Relaxed structures from a DFT study of these cases:
- a regular Si-Si bond with added 2 H near the interface of SiO2 on Si0.75Ge0.25(001) strained to Si
- a regular Si-Si bond near the interface of SiO2 on Si0.75Ge0.25(001) strained to Si

They can include metastable forms and reference structures, such as a clean host or a free molecule. Learned potentials proposed many of the starting structures, and made any amorphous part.

A periodic cell (Ge20H8O69Si113, charge +1, net moment 1 μB), relaxed in HSE06:
210
Lattice="10.8886 0 0 0 10.8886 0 0.5327 0.1803 30.2467" pbc="T T T"
O 2.853 8.21 0.182
O 8.34 2.736 0.277
Si 4.417 4.117 0.614
Si 1.706 7.111 0.621
Si 1.295 1.259 0.68
Si 3.968 9.331 0.653
Si 7.272 1.575 0.76
Si 7.479 7.386 0.786
Si 9.182 9.097 0.762
Si 9.451 3.785 0.9
Si 2.857 5.429 1.854
Si 2.839 0.051 1.97
Si 5.687 2.769 2.035
Si 8.329 5.538 2
Si 0.128 8.207 1.979
Si 5.611 8.219 1.958
Si 8.326 10.863 2.085
Si 0.077 2.589 2.178
Si 4.226 1.422 3.314
Si 1.526 4.081 3.298
Si 4.228 6.798 3.265
Si 1.49 9.572 3.345
Si 6.992 4.163 3.389
Si 9.72 6.827 3.38
Si 6.883 9.578 3.399
Si 9.635 1.289 3.527
Si 2.897 8.203 4.647
Si 2.902 2.791 4.694
Ge 0.169 5.43 4.739
Ge 5.551 5.472 4.744
Si 8.326 8.223 4.698
Ge 5.533 0.054 4.77
Si 8.327 2.788 4.761
Ge 0.154 10.844 4.846
Ge 1.555 1.436 6.14
Si 4.201 4.112 6.147
Ge 1.551 6.868 6.109
Ge 6.966 6.88 6.123
Si 4.181 9.539 6.123
Ge 6.946 1.45 6.157
Si 9.676 4.102 6.155
Si 9.626 9.513 6.183
Si 8.312 0.045 7.523
Si 0.144 2.773 7.52
Si 5.569 2.803 7.531
Si 2.884 5.489 7.518
Si 8.33 5.487 7.498
Si 0.138 8.199 7.508
Si 5.573 8.242 7.502
Si 2.896 10.925 7.52
Si 1.502 9.576 8.842
Si 4.238 1.429 8.878
Si 9.658 1.429 8.875
Si 1.516 4.119 8.858
Si 6.968 4.142 8.861
Si 4.221 6.886 8.863
Si 9.659 6.865 8.862
Si 6.939 9.588 8.871
Si 2.888 2.792 10.224
Si 8.326 2.81 10.241
Ge 5.591 5.506 10.238
Ge 11.008 5.47 10.225
Si 2.876 8.271 10.213
Si 8.323 8.256 10.214
Ge 11.022 10.93 10.245
Ge 5.601 0.078 10.291
Ge 1.544 1.429 11.649
Si 4.222 4.128 11.613
Ge 1.518 6.88 11.589
Ge 6.973 6.916 11.644
Si 4.173 9.627 11.641
Si 9.642 9.584 11.636
Ge 7.011 1.481 11.726
Si 9.644 4.143 11.653
Si 10.975 8.197 12.949
Si 11.08 2.845 12.983
Si 2.916 5.529 12.951
Si 8.312 5.51 13.032
Si 5.57 8.325 12.96
Si 2.879 0.079 13.1
Si 5.528 2.82 13.055
Si 8.409 10.952 13.107
Si 1.571 4.193 14.311
Si 4.214 6.964 14.273
Si 1.47 9.482 14.299
Si 9.684 1.628 14.396
Si 6.867 4.224 14.365
Si 9.637 6.909 14.375
Si 6.89 9.668 14.354
Si 4.199 1.486 14.49
Si 8.194 8.256 15.649
Si 8.223 2.872 15.68
Ge 11.079 5.55 15.686
Ge 5.539 5.66 15.705
Si 2.837 8.193 15.71
O 10.71 1.114 15.812
Si 2.887 2.936 15.829
Ge 5.59 0.119 15.868
Si 0.347 10.354 16.105
O 1.895 2.191 16.945
Si 9.857 3.959 16.915
Si 7.295 1.264 17.122
Si 4.053 4.529 17.102
Si 1.754 6.618 17.102
Ge 6.824 7.102 17.14
Si 4.066 9.624 17.075
Si 9.27 9.631 17.143
H 1.396 10.568 17.122
Si 0.303 2.119 17.194
O 8.382 10.974 17.506
O 2.878 5.553 17.656
H 3.218 10.546 17.88
O 4.966 3.982 18.332
H 9.49 4.326 18.283
O 0.938 7.265 18.35
O 6.876 2.152 18.428
O 10.87 1.287 18.544
Si 5.44 8.487 18.542
O 9.664 8.824 18.506
Si 6.274 3.482 19.152
Si 10.521 7.641 19.225
O 7.397 4.655 19.3
O 9.574 6.337 19.414
O 6.066 9.761 19.384
O 4.801 7.478 19.658
H 7.269 7.15 19.773
Si 8.095 5.966 19.995
Si 10.845 1.31 20.183
O 0.724 2.656 20.6
O 5.782 3.067 20.613
O 11.054 8.209 20.632
O 9.315 1.312 20.731
O 0.658 10.844 20.759
O 4.662 0.679 20.884
Si 5.717 10.342 20.872
O 3.234 2.839 21.241
Si 4.722 7.57 21.284
Si 4.691 2.208 21.439
O 1.681 4.959 21.528
Si 10.942 9.543 21.539
O 7.063 10.942 21.49
O 8.225 5.761 21.59
Si 1.751 3.33 21.657
O 3.202 7.199 21.665
O 5.097 9.095 21.705
Si 8.591 0.352 21.834
O 9.377 9.83 21.824
O 5.751 6.55 21.989
Si 2.387 6.069 22.477
Si 7.057 5.91 22.704
O 0.783 9.264 22.945
O 5.173 2.285 22.978
O 1.301 2.803 23.111
O 6.763 4.422 23.223
O 8.661 1.04 23.281
O 3.475 5.244 23.343
O 1.34 6.764 23.481
H 1.591 3.236 23.916
O 7.531 6.883 23.897
Si 5.985 3.247 23.997
Si 0.632 8.095 24.065
O 9.972 7.75 24.329
Si 8.06 1.131 24.775
O 7.006 2.349 24.853
Si 3.781 5.036 24.904
O 4.966 3.959 25.017
Si 8.642 7.191 25.035
O 7.304 10.63 25.138
O 1.301 8.585 25.435
O 2.448 4.349 25.512
O 4.148 6.459 25.558
O 9.295 1.45 25.761
O 8.937 5.787 25.792
O 5.53 8.726 25.964
H 2.795 10.551 25.992
O 8.083 8.304 26.078
Si 6.957 9.468 26.214
O 0.736 2.64 26.439
Si 4.571 7.595 26.635
Si 2.12 9.389 26.58
Si 10.131 2.203 26.912
Si 1.981 3.576 26.851
O 3.239 8.348 27.166
O 9.369 3.586 27.305
Si 9.041 5.178 27.285
O 3.189 2.688 27.439
O 5.406 4.145 27.665
O 1.096 9.915 27.726
O 6.925 10.191 27.666
O 5.375 6.817 27.812
O 1.632 4.713 27.926
O 5.362 1.452 27.996
O 7.646 5.435 28.044
O 10.225 6.017 28.022
O 10.324 1.121 28.105
Si 4.594 2.854 28.215
Si 6.071 5.457 28.351
Si 6.166 0.252 28.732
Si 11.049 10.717 28.775
Si 0.623 5.53 28.87
O 9.964 9.699 29.424
O 1.447 6.745 29.536
H 7.733 7.334 29.599
O 5.135 10.218 29.57
O 7.243 0.965 29.697
O 4.37 3.185 29.791
H 2.36 2.393 29.952
O 10.964 4.503 29.972
O 5.83 5.358 29.956
O 1.013 0.316 30.057

A periodic cell (Ge20H8O69Si113), relaxed in HSE06:
210
Lattice="10.8886 0 0 0 10.8886 0 0.5327 0.1803 30.2467" pbc="T T T"
O 2.814 8.183 0.179
O 8.326 2.702 0.276
Si 1.658 7.091 0.615
Si 3.929 9.309 0.646
Si 1.274 1.264 0.738
Si 4.401 4.112 0.672
Si 9.135 9.09 0.739
Si 7.245 1.565 0.787
Si 7.45 7.362 0.761
Si 9.444 3.769 0.851
Si 2.808 5.407 1.858
Si 5.577 8.184 1.933
Si 2.812 0.012 1.982
Si 8.311 5.507 1.963
Si 0.08 8.183 1.962
Si 5.671 2.748 2.068
Si 8.283 10.827 2.089
Si 0.051 2.604 2.187
Si 4.2 6.76 3.246
Si 4.204 1.374 3.321
Si 1.501 4.057 3.32
Si 1.457 9.521 3.334
Si 6.997 4.127 3.386
Si 9.689 6.78 3.363
Si 6.845 9.523 3.394
Si 9.611 1.252 3.498
Si 2.856 8.138 4.63
Si 2.864 2.727 4.693
Ge 0.123 5.38 4.746
Ge 5.518 5.413 4.711
Si 8.276 8.147 4.685
Si 8.301 2.719 4.75
Ge 0.107 10.784 4.816
Ge 5.492 10.872 4.772
Ge 1.504 1.355 6.116
Ge 6.922 1.37 6.142
Si 4.183 4.043 6.119
Si 9.646 4.012 6.148
Ge 1.523 6.8 6.102
Ge 6.921 6.79 6.113
Si 9.592 9.432 6.148
Si 4.135 9.455 6.111
Si 5.531 2.716 7.501
Si 10.99 2.669 7.515
Si 2.855 5.4 7.492
Si 8.271 5.367 7.476
Si 5.512 8.134 7.486
Si 10.975 8.11 7.486
Si 2.817 10.819 7.488
Si 8.277 10.828 7.495
Si 4.167 1.33 8.796
Si 1.497 4.018 8.82
Si 9.612 6.738 8.809
Si 1.441 9.465 8.839
Si 6.904 9.462 8.822
Si 9.622 1.297 8.864
Si 6.93 4.016 8.864
Si 4.169 6.777 8.872
Si 8.271 2.639 10.233
Si 2.853 2.675 10.181
Ge 10.964 5.345 10.166
Ge 5.55 5.384 10.236
Si 2.783 8.135 10.221
Si 8.269 8.096 10.161
Ge 5.504 10.833 10.157
Ge 10.964 10.793 10.266
Ge 1.523 1.32 11.615
Ge 6.877 1.261 11.627
Si 4.181 3.99 11.594
Si 9.651 3.975 11.581
Ge 1.404 6.738 11.607
Ge 6.952 6.775 11.645
Si 9.565 9.383 11.607
Si 4.128 9.521 11.56
Si 2.822 5.355 12.915
Si 5.487 8.206 12.886
Si 5.505 2.647 12.998
Si 11.021 2.67 12.967
Si 8.34 5.314 12.962
Si 10.859 8.031 13.023
Si 8.189 10.679 12.975
Si 2.868 10.849 13.037
Si 9.593 1.23 14.144
Si 4.152 6.81 14.156
Si 1.443 9.402 14.224
Si 1.525 4.028 14.328
Si 6.946 3.972 14.266
Si 6.802 9.376 14.428
Si 4.203 1.349 14.468
Si 9.533 6.65 14.486
Ge 5.83 5.72 15.428
Si 10.75 10.568 15.416
Si 8.351 2.587 15.564
Si 7.559 7.438 15.626
Si 2.808 8.101 15.6
Si 3.038 2.938 15.809
Ge 11.075 5.351 15.796
H 9.76 9.529 15.817
Ge 5.584 10.874 15.884
O 0.535 0.393 16.707
Si 10.042 3.515 16.878
Si 4.308 4.655 16.939
Si 3.939 9.555 17.024
Si 7.307 1.196 17.115
O 2.223 2.321 17.121
Si 1.825 6.562 17.065
Si 0.695 1.83 17.421
O 3.088 5.605 17.495
H 2.945 10.467 17.648
O 8.394 10.963 17.631
Ge 7.293 7.769 17.973
H 9.531 3.899 18.209
O 5.114 4.103 18.232
O 6.88 2.163 18.368
O 1.217 7.195 18.441
O 10.154 8.959 18.413
Si 8.636 9.597 18.503
Si 5.257 8.68 18.711
O 0.432 1.494 18.966
Si 6.376 3.539 19.061
O 7.559 4.659 19.16
Si 10.784 7.687 19.22
O 9.753 6.417 19.304
Si 8.147 6.147 19.521
O 5.708 10.052 19.523
O 4.664 7.659 19.847
H 8.435 9.964 19.894
Si 10.973 1.356 20.515
O 5.846 3.198 20.536
O 11.165 8.223 20.702
O 9.374 1.241 20.827
O 7.924 6.374 21.118
Si 5.608 10.516 21.072
O 0.752 10.861 21.055
O 4.66 0.914 21.2
O 0.653 2.689 21.184
O 3.283 3.112 21.238
Si 4.743 2.499 21.486
Si 4.582 7.757 21.463
O 7.074 10.907 21.609
Si 11.015 9.505 21.684
O 1.612 5.045 21.801
Si 8.627 0.284 21.914
Si 1.852 3.432 21.939
O 3.08 7.345 21.873
O 4.957 9.277 21.897
O 9.442 9.773 21.995
O 5.608 6.748 22.187
Si 7.095 6.208 22.497
Si 2.377 6.149 22.694
O 5.249 2.73 23.002
O 7.072 4.66 22.976
O 0.868 9.202 23.076
O 8.718 1.01 23.341
O 1.762 2.856 23.437
O 3.548 5.328 23.447
O 7.722 7.091 23.695
O 1.401 6.756 23.817
Si 6.255 3.61 23.903
H 2.21 3.291 24.166
Si 0.712 8.139 24.275
O 10.063 7.823 24.562
O 7.205 2.611 24.736
Si 8.076 1.251 24.788
O 5.403 4.452 24.991
Si 3.967 5.172 24.985
Si 8.626 7.307 25.016
O 7.167 10.851 25.202
O 2.804 4.223 25.607
O 1.389 8.726 25.595
O 4.038 6.615 25.676
O 9.309 1.466 25.805
O 8.751 5.887 25.799
O 8.01 8.45 25.987
O 5.474 8.837 26.004
Si 6.896 9.602 26.206
H 2.876 10.689 26.174
O 0.759 2.714 26.408
Si 4.561 7.71 26.741
Si 2.186 9.527 26.742
Si 10.159 2.27 26.906
Si 2.027 3.591 26.876
O 9.371 3.653 27.235
Si 8.966 5.224 27.259
O 3.285 8.486 27.362
O 3.088 2.643 27.631
O 5.252 4.19 27.706
O 6.913 10.229 27.698
O 1.595 4.817 27.817
O 5.404 6.873 27.852
O 1.131 10.035 27.856
O 5.344 1.482 28.009
O 10.156 6.062 27.995
O 10.354 1.23 28.14
O 7.583 5.364 28.07
Si 4.541 2.85 28.295
Si 6.012 5.466 28.381
Si 6.127 0.27 28.757
Si 0.567 5.547 28.816
Si 11.003 10.802 28.844
O 9.898 9.752 29.409
O 1.384 6.738 29.531
H 7.705 7.305 29.574
O 5.083 10.225 29.566
O 7.196 0.969 29.728
O 4.387 3.14 29.879
O 10.925 4.458 29.874
H 2.352 2.339 29.967
O 5.781 5.359 29.986
O 0.877 0.355 30.191

A periodic cell (Ge20H6O69Si113), relaxed in r2SCAN:
208
Lattice="10.8886 0 0 0 10.8886 0 0.5327 0.1803 30.2467" pbc="T T T"
O 2.844 8.202 0.146
O 8.349 2.718 0.239
Si 4.433 4.131 0.606
Si 1.687 7.108 0.591
Si 3.961 9.326 0.627
Si 1.306 1.282 0.686
Si 7.273 1.571 0.747
Si 9.173 9.116 0.745
Si 9.464 3.784 0.835
Si 7.483 7.389 0.755
Si 2.85 5.426 1.838
Si 5.611 8.215 1.939
Si 2.849 0.049 1.961
Si 5.707 2.784 2.032
Si 8.349 5.535 1.964
Si 0.128 8.214 1.96
Si 8.322 10.864 2.092
Si 0.073 2.607 2.166
Si 4.243 1.417 3.31
Si 1.533 4.077 3.303
Si 4.237 6.787 3.259
Si 1.501 9.564 3.341
Si 7.024 4.161 3.389
Si 9.732 6.819 3.369
Si 6.884 9.563 3.404
Si 9.646 1.291 3.523
Si 2.911 2.773 4.7
Ge 0.177 5.425 4.747
Ge 5.569 5.461 4.746
Si 2.906 8.189 4.654
Si 8.333 8.202 4.707
Ge 5.542 0.042 4.779
Si 8.342 2.777 4.777
Ge 0.166 10.836 4.845
Ge 1.568 6.849 6.124
Ge 6.985 6.856 6.148
Si 4.196 9.52 6.139
Ge 1.572 1.409 6.156
Ge 6.963 1.427 6.172
Si 4.223 4.089 6.153
Si 9.697 4.085 6.174
Si 9.644 9.494 6.189
Si 0.163 2.744 7.543
Si 2.902 5.46 7.533
Si 8.35 5.458 7.534
Si 0.155 8.177 7.53
Si 5.588 8.219 7.528
Si 8.327 10.905 7.544
Si 5.585 2.774 7.552
Si 2.91 10.898 7.551
Si 4.262 1.397 8.917
Si 9.679 1.393 8.906
Si 1.542 4.083 8.885
Si 6.988 4.099 8.898
Si 4.24 6.849 8.892
Si 9.69 6.835 8.901
Si 1.521 9.541 8.882
Si 6.958 9.561 8.907
Si 2.911 2.757 10.268
Si 8.34 2.756 10.292
Ge 11.045 5.43 10.267
Ge 5.613 5.466 10.273
Si 2.896 8.223 10.256
Si 8.341 8.22 10.254
Ge 5.625 10.934 10.345
Ge 11.037 10.892 10.287
Ge 1.571 1.383 11.69
Si 4.256 4.092 11.664
Si 9.666 4.1 11.686
Ge 1.557 6.825 11.653
Ge 7 6.866 11.686
Si 9.662 9.538 11.683
Si 4.2 9.575 11.685
Ge 7.043 1.425 11.813
Si 11.088 2.792 13.017
Si 2.981 5.494 13.031
Si 10.999 8.15 12.992
Si 5.599 8.265 13.011
Si 5.558 2.794 13.13
Si 8.339 5.461 13.084
Si 2.885 10.891 13.14
Si 8.44 10.875 13.201
Si 1.595 4.141 14.332
Si 4.285 6.928 14.397
Si 9.657 6.859 14.438
Si 1.426 9.47 14.357
Si 4.223 1.413 14.52
Si 9.728 1.562 14.468
Si 6.898 4.211 14.464
Si 6.931 9.542 14.451
Si 8.263 2.835 15.745
Ge 11.127 5.509 15.722
Si 2.841 8.199 15.748
O 10.764 1.089 15.83
Si 2.923 2.888 15.835
Si 8.244 8.162 15.811
Ge 5.66 5.695 15.878
Ge 5.614 10.928 15.898
Si 0.632 10.336 16.306
O 1.962 2.203 17.016
Si 9.939 3.9 16.951
Si 7.341 1.159 17.124
Si 4.092 4.488 17.094
Si 1.803 6.588 17.134
Si 4.023 9.643 17.139
Si 9.448 9.618 17.117
Si 0.36 2.052 17.191
Ge 6.934 7.086 17.497
O 8.476 10.919 17.485
O 2.923 5.506 17.683
H 3.238 10.62 17.935
O 4.964 3.838 18.313
H 9.671 4.24 18.349
O 1.005 7.204 18.416
O 6.828 1.929 18.476
O 9.734 8.822 18.537
O 10.869 1.296 18.574
Si 5.401 8.536 18.618
Si 6.281 3.322 19.103
O 7.487 4.409 19.163
Si 10.546 7.597 19.22
O 9.565 6.301 19.304
Si 7.966 5.956 19.402
O 6.002 9.815 19.486
O 4.786 7.505 19.754
Si 10.793 1.268 20.194
O 5.791 3.059 20.602
O 9.243 1.24 20.705
O 0.647 2.602 20.702
O 11.014 8.107 20.683
O 0.598 10.784 20.745
O 4.591 0.751 20.985
O 7.65 6.296 20.968
Si 5.62 10.393 20.96
O 3.2 2.949 21.202
Si 4.648 2.304 21.448
Si 4.539 7.651 21.355
O 1.531 4.965 21.543
Si 10.889 9.483 21.524
O 3 7.254 21.644
O 6.981 10.931 21.626
Si 1.7 3.339 21.679
Si 8.548 0.294 21.837
O 4.903 9.18 21.771
O 9.313 9.757 21.806
O 5.458 6.66 22.235
Si 6.954 6.084 22.418
Si 2.252 6.083 22.472
O 6.926 4.519 22.854
O 0.764 9.276 22.931
O 5.131 2.496 22.985
O 1.362 2.808 23.167
O 8.729 0.988 23.278
O 3.365 5.254 23.306
O 1.245 6.755 23.535
O 7.674 6.931 23.597
Si 6.129 3.474 23.813
H 1.796 3.202 23.93
Si 0.621 8.144 24.081
O 9.966 7.863 24.397
Si 8.057 1.216 24.723
O 7.133 2.545 24.671
Si 3.845 5.132 24.833
O 5.256 4.357 24.851
Si 8.581 7.243 24.901
O 7.176 10.791 25.128
O 1.344 8.652 25.419
O 2.679 4.223 25.508
O 4.001 6.587 25.508
O 8.819 5.852 25.714
O 9.273 1.472 25.759
O 7.922 8.35 25.894
O 5.408 8.84 25.93
H 2.805 10.622 26.038
Si 6.861 9.553 26.136
O 0.739 2.689 26.385
Si 4.497 7.67 26.609
Si 2.107 9.459 26.595
Si 2.014 3.578 26.828
Si 10.129 2.26 26.873
O 9.355 3.65 27.219
Si 8.988 5.235 27.203
O 3.196 8.414 27.232
O 3.122 2.645 27.543
O 5.308 4.162 27.619
O 6.917 10.189 27.633
O 5.344 6.843 27.727
O 1.043 9.979 27.704
O 1.619 4.795 27.804
O 10.184 6.063 27.947
O 5.373 1.462 27.959
O 7.592 5.436 27.985
O 10.321 1.214 28.105
Si 4.574 2.841 28.224
Si 6.013 5.474 28.286
Si 6.163 0.251 28.707
Si 0.59 5.554 28.788
Si 11.022 10.79 28.769
O 9.931 9.77 29.412
O 1.407 6.75 29.505
O 5.119 10.217 29.535
H 7.733 7.335 29.567
O 7.24 0.953 29.683
O 4.429 3.149 29.811
O 10.939 4.476 29.854
O 5.785 5.387 29.898
O 1.012 0.357 30.045
H 2.372 2.433 29.975
